Simulation summary

Task: estimate the PET-OMat-S (machine-learned potential) result for Co3Mn2Sn [Cmmm].
Answer: bulk modulus B 166 GPa

Task: estimate the MN15-L result for CrRh3 [Pm-3m] (+3.6% [111] uniaxial strain, lateral dimensions fixed) (remark: doubtful).
Answer: electronic density of states near the Fermi level (within about 0.2 eV) 1.115 states/eV per atom, Fermi-surface average of v_F 4.322 10⁵ m/s, DOS spin polarization near E_F 24.15 % and largest single-site spin moment (m_max) 3.592 Bohr magnetons

Q: What does DFT (PBEsol) give for HfZrMn3Ge4 [Fmm2]?
A: The a-axis length is 5.077 Å, the b is 8.814 Å, the c-axis lattice parameter is 11.99 Å, the density ρ is 8.979 g/cm³ and the mean nearest-neighbor separation is 2.522 Å.

Q: What does v2-sregTM give for MoP2V [P6_3/mmc]?
A: The computed band-gap energy is 0.00 eV.

Q: What does LDA+SOC give for Ag2La4MgZn [R-3m] (+0.5% [0001] uniaxial strain)?
A: The electronic density of states near the Fermi level (within about 0.2 eV) is 1.180 states/eV per atom.

Q: What does hybrid DFT (HSE06) give for Cl9Cs4I3Pb4 [Pm] (biaxially strained by +3% in the (100) plane, cell otherwise fixed)?
A: The computed band-gap energy is 3.42 eV.

Task: estimate the SevenNet-0 (machine-learned potential) result for AlN4Sc3 [R-3m].
Answer: relative energy E_rel (reference: P2/m ordering) -24.87 meV per atom

Task: estimate the r2SCAN+D3(BJ) result for C28H24N2O4S4 [P-1] (at 3 GPa).
Answer: longest center-to-vertex distance in the H coordination polyhedron 1.095 Å and ΔV/V_0 -12.59 %